Formula & Space group & System & Method & Remark & ΔE$_{sub}$ [eV] \\
\hline
K$_2$AuP & Cmcm, no. 63 & substitutional Pb impurity at the Au site, sublattice concentration 1/8 & MS1 & doubtful: it includes the strain energy of another functional's geometry & 1.8 \\
Ta$_2$Se$_3$Te & P-6m2, no. 187 & substitutional Cl impurity at the Se site (site 3 of 3), sublattice concentration 1/18 & SOGGA & doubtful: it includes the strain energy of another functional's geometry & -0.8 \\
BaSr$_3$O$_4$ & Cmmm, no. 65 & substitutional Pb impurity at the Ba site, sublattice concentration 1/4 & optB88-vdW & doubtful: it includes the strain energy of another functional's geometry & 3.0 \\
La$_2$Pd$_2$In & P4/mbm, no. 127 & substitutional Pt impurity at the Pd site, sublattice concentration 1/12 & r2SCAN-L & doubtful: it includes the strain energy of another functional's geometry & -0.7 \\
TiMo$_3$Al$_{12}$ & Cm, no. 8 & substitutional W impurity at the Mo site (site 1 of 3), sublattice concentration 1/6 & r2SCAN+SOC & doubtful: it includes the strain energy of another functional's geometry & 0.7 \\
cubic SrTiO$_3$ & Pm-3m, no. 221 & substitutional Si impurity at the Ti site, sublattice concentration 1/8 & PET-OMAD-S+D3(BJ) (machine-learned potential) & - & 1.2 \\
Ge$_8$SSe$_3$Te$_4$ & Pm, no. 6 & substitutional P impurity at the Te site (site 4 of 4), sublattice concentration 1/8 & DFT-HSE06 & doubtful: it includes the strain energy of another functional's geometry & 0.9 \\
GaAl$_5$P$_6$ & P31m, no. 157 & substitutional O impurity at the P site (site 2 of 3), sublattice concentration 1/18 & DFT-PBEsol & - & -1.4 \\
Ti$_3$TaIn$_2$C$_2$ & P3m1, no. 156 & substitutional W impurity at the Ta site, sublattice concentration 1/4 & PET-MAD-S 1.6 (machine-learned potential) & - & 1.1 \\
Ta$_3$Mo$_4$Cr & P4/mmm, no. 123 & substitutional Co impurity at the Cr site, sublattice concentration 1/4 & r2SCAN+rVV10 & - & 0.3 \\
rutile GeO$_2$ & - & substitutional Pt impurity at the Ge site, sublattice concentration 1/8 & DFT-PBEsol & - & 3.6 \\
LiNbO3-type MgTiO$_3$ & R3c, no. 161 & substitutional vanadium impurity at the Ti site, sublattice concentration 1/8 & DFT-HSE06 & doubtful: it includes the strain energy of another functional's geometry & 2.1 \\
rock-salt ScSe & Fm-3m, no. 225 & substitutional Rh impurity at the Sc site, sublattice concentration 1/16 & r2SCAN+rVV10 & doubtful: it includes the strain energy of another functional's geometry & 1.5 \\
Y$_8$C$_3$NSe$_4$ & R-3m, no. 166 & substitutional Cl impurity at the Se site (site 1 of 2), sublattice concentration 1/8 & DFT-HSE06 & - & 0.3 \\
PtCu3 & Pm-3m & Nb substituting for Pt, 1 in 8 & AM05 & doubtful: it includes the strain energy of another functional's geometry & 1.4 \\
cubic ZrC & - & substitutional Ge impurity at the C site, sublattice concentration 1/16 & DFT-r2SCAN & - & 2.7 \\
Sn$_5$S$_4$Se$_6$ & P3m1, no. 156 & substitutional In impurity at the Sn site (site 4 of 5), sublattice concentration 1/15 & PET-OMat-S+D3(BJ) (machine-learned potential) & - & 0.4 \\
Ti$_4$Nb$_4$Si$_5$Ge$_3$ & Pm, no. 6 & substitutional Pb impurity at the Si site (site 3 of 5), sublattice concentration 1/10 & DFT-PBEsol & - & 2.3 \\
Nb3Au & Pm-3n & Sc substituting for Nb, 1 in 24 & AM05 & doubtful: it includes the strain energy of another functional's geometry & -0.4 \\
Pb6SSeTe4 & #1 & In replacing Pb (In_Pb) (next to 2 S and 4 Te), 1 in every 18 substituted & DFT-PBEsol & - & 0.4 \\
Rb$_2$LiFeF$_6$ & Fm-3m, no. 225 & substitutional Sn impurity at the Fe site, sublattice concentration 1/4 & SCAN+rVV10 & doubtful: it includes the strain energy of another functional's geometry & 0.7 \\
Hg$_3$Te$_2$Cl$_2$ & I2$_1$3, no. 199 & substitutional As impurity at the Te site, sublattice concentration 1/8 & DFT-PBEsol & - & 1.2 \\
FePSe & P21/c & Si substituting for P, 1 in 12 & SOGGA & doubtful: it includes the strain energy of another functional's geometry & 0.8 \\
ZnInSn & F-43m & Ga substituting for Zn, 1 in 8 & SevenNet-l3i5 (machine-learned potential) & - & 0.1 \\